First-principles data

## orthorhombic MoCr₂Si₆ (space group C222), mobile electrons
r2SCAN + SOC results
remark: The undoped crystal's own electrons and holes change the coefficient by 10 μV/K or more up to 10¹⁹ per cm³ at 600 K and up to 10²⁰ at 900 K, and the second set's often at heavier doping and lower temperature too. Those values, of which some even have their sign reversed, hang on the gap, and on giving electrons and holes the same relaxation time. HSE06 gives these bands a gap of 1.10 eV
S at carrier concentration 1e+18 cm⁻³ and T = 600 K: -56 μV K⁻¹
S at carrier concentration 1e+19 cm⁻³ and T = 600 K: -389 μV K⁻¹
S at carrier concentration 1e+20 cm⁻³ and T = 600 K: -279 μV K⁻¹
S at carrier concentration 1e+21 cm⁻³ and T = 600 K: -128 μV K⁻¹

## HoAuSn (space group F-43m), at 300 K
r²SCAN results
frequency below which phonons contribute 50% of κL in 100 nm grains: 62 cm⁻¹
frequency below which phonons contribute 90% of κL in 100 nm grains: 125 cm⁻¹